Compound; Space group; Functional; Result; experimental value
monoclinic TlKO; C2/m, No. 12; DFT-r2SCAN; "effective hole mass mh* along the direction of largest mass 2.51 mₑ; energy separation between the highest and second-highest valence bands at the VBM k-point 1.28 eV; closest approach in energy of the next band to the lowest conduction band in the vicinity of the CBM 1.60 eV; smallest separation ΔE_min to the next band for near-edge hole states 0.91 eV; energy separation between the CBM and the opposite-spin conduction band edge 0.00 eV; depth of the highest opposite-spin valence state below the valence band maximum 0.00 eV"; -
Zr6TcSb2; P-62m; DFT-r2SCAN; "D_calc 7.51 g/cm³; E_hull (compound itself excluded from the hull) 10 meV/atom; cohesive energy Ec 5.64 eV per atom; density of states at the Fermi level 0.87 per eV per atom"; -
hexagonal RhRuTc₆; P6̄m2, No. 187; DFT-r2SCAN; "D_calc 11.72 g/cm³; E_hull (compound itself excluded from the hull) 9 meV/atom; cohesive energy Ec 6.27 eV per atom; density of states at the Fermi level 0.93 per eV per atom"; -
tetragonal In₂HgPdRa; I4mm, No. 107; isotropic Eliashberg theory in PBEsol; Tc (isotropic Migdal–Eliashberg) 1.4 K; -
orthorhombic HgBa₃Sb₂; Immm, No. 71; a learned potential, which relaxed it where DFT didn't; "V (MLIP-relaxed) 44.01 Å^3/atom; MLFF formation energy at the MLFF-optimized geometry -0.915 eV per atom; MLIP E_hull (MLIP-relaxed structure) 176 meV/atom"; -
trigonal SnSbTe; P3m1, No. 156; DFT-r2SCAN; enthalpy of formation 0.01 eV per atom; -
orthorhombic Cu₂SrGeSe₄; Ama2, No. 40; r²SCAN+rVV10; "D_calc 5.43 g/cm³; E_hull (compound itself excluded from the hull) 66 meV/atom; cohesive energy Ec 3.89 eV per atom"; density 5.279 g/cm³ (orthorhombic, single crystal, from X-ray cell)
cubic RhBaNaH₆; F4̄3m, No. 216; r²SCAN, for one domain at 0 K; absolute value of the piezoelectric charge constant d33 along the c axis 0.0 pC/N; -